Calculations on MgBiSbF12 in P1 ((001) plane strained biaxially by +3%, remaining dimensions unchanged) with HSE06+D3(BJ) yield a calculated smallest direct gap of 5.265 eV, an energy relative to the unstrained cell of 4.408 meV/atom and a mean in-plane stress, positive in tension of 1.585 GPa.
With DD-r2SCANH, we obtain for Cd2Ga2O5 in R3m a calculated smallest direct gap of 1.913 eV.